{"compound": "CaPt2O4", "space_group": "No. 131", "method": "HSE06", "calculated energy band gap [eV]": 0.00}